Formula	Symmetry	System	Method	Remark	Result
TaWMo2S8	Cm, #8	-3.6% (100) biaxial strain, out-of-plane dimension fixed	r2SCAN+D3(BJ)	-	density of states within about 0.4 eV of the Fermi level 0.276 states/eV per atom; energy relative to the unstrained cell 46.38 meV/atom; mean in-plane stress, positive in tension -12.01 GPa
Ba6IrO	P-31m, #162	-	SevenNet-l3i5 (machine-learned potential)	-	formation energy -0.75 eV/atom
LaPdGaSi	Cmcm, #63	-	MACE-MPA-0 (machine-learned potential)	without LO-TO splitting	highest zone-center phonon 257 cm-1
Mg2Cu2Ga3	C2/m, #12	-	DFT (r2SCAN)	-	mean distance from the Cu site to its 10 nearest neighbours 2.645 Å